Rh interstitial in a-Al₃O₃N, charge state +1, averaged over cells by r²SCAN (remark: a learned potential made the glass) → Bader charge on the rhodium (Rh) atom before migration 0.05 e, net spin moment at the initial site of the migration path 0.0 μB, d_NN(Rh) in the initial state of migration 2.08 Å, distortion energy of the amorphous matrix in the initial state of migration 2.44 eV
Rh_i in a-SiBCN:H (8% H), charge state q = 0, lowest-energy site per supercell, averaged over supercells by r²SCAN (remark: the glass is a bond-switching model; the guest binds to a flaw of the glass in some cells; charge or spin leaves the guest in some cells) → Bader charge of Rh -0.27 e, total spin moment of the cell 1 μB
cubic copper (Cu) [Fm3̄m], Rh diffusing by the vacancy mechanism, occupying the Cu lattice site, associated with a missing Cu atom by r²SCAN → Q_Bader(Rh), lowest-energy state -0.42 e, magnetic moment of the rhodium atom in the minimum-energy configuration 0 μB, ground-state relaxation volume -0.5 Å^3, shortest Rh-Cu distance in the lowest-energy state 2.55 Å
NbN [P-6m2], Rh on N's site by r²SCAN → Bader charge on Rh -0.97 e, local magnetic moment on Rh 0 μB, trace of the relaxation volume tensor 14.8 Å^3, shortest rhodium-niobium distance 2.39 Å, shortest rhodium-nitrogen distance 2.93 Å
Rh interstitial in a-CaMgSi₂O₆, charge state +1, averaged over cells by r²SCAN (remark: a learned potential made the glass) → Bader charge of Rh at the migration saddle point 0.48 e, total magnetization at the diffusion saddle point 1 μB, nearest-neighbor distance of Rh at the transition state of migration 2.06 Å, network deformation energy of the glass in the activated state of the diffusion hop 2.17 eV
cubic hafnium carbide (HfC) [Fm3̄m], Hf-site Rh by r²SCAN → Bader charge on Rh 0.50 e, local magnetic moment on Rh 0 μB, trace of the relaxation volume tensor -4.3 Å^3, shortest rhodium-carbon distance 2.32 Å
orthorhombic zirconium disilicide (ZrSi₂) [Cmcm], diffusion of interstitial Rh, cell edges c, a, b in order of increasing length by r²SCAN → Q_Bader(Rh), lowest-energy state -2.10 e, magnetic moment of the rhodium atom in the minimum-energy configuration 0 μB, ground-state relaxation volume 16.3 Å^3, shortest Rh-Si distance in the lowest-energy state 2.30 Å, shortest Rh-Zr distance in the lowest-energy state 2.96 Å
cubic ruthenium monosilicide (RuSi) [Pm3̄m], Si-site Rh by r²SCAN → Bader charge on Rh -0.21 e, local magnetic moment on Rh 0 μB, trace of the relaxation volume tensor 2.9 Å^3, shortest rhodium-ruthenium distance 2.59 Å, shortest rhodium-silicon distance 2.88 Å
Rh interstitial in a-Zr₂Al₂O₇, charge state +1, averaged over cells by r²SCAN (remark: a learned potential made the glass) → Bader charge of Rh at the migration saddle point 0.46 e, total magnetization at the diffusion saddle point 0.0 μB, nearest-neighbor distance of Rh at the transition state of migration 1.93 Å, network deformation energy of the glass in the activated state of the diffusion hop 3.00 eV
single Rh interstitial in bond-switching amorphous SiO₂ of ordinary density, charge state +1, averaged over cells by r²SCAN (remark: the glass is a bond-switching model) → Bader charge of Rh at the migration saddle point 0.78 e, total magnetization at the diffusion saddle point 2 μB, nearest-neighbor distance of Rh at the transition state of migration 2.27 Å, network deformation energy of the glass in the activated state of the diffusion hop 0.39 eV
cubic tantalum carbide (TaC) [Fm3̄m], Rh interstitial by r²SCAN → Bader charge on Rh -0.27 e, local magnetic moment on Rh 0 μB, trace of the relaxation volume tensor 24.2 Å^3, shortest rhodium-carbon distance 2.07 Å, shortest rhodium-tantalum distance 2.35 Å
single Rh interstitial in densified amorphous SiO₂, charge state q = 0, lowest-energy site per supercell, averaged over supercells by r²SCAN (remark: the glass is a bond-switching model) → Bader charge of Rh 0.04 e, total spin moment of the cell 1 μB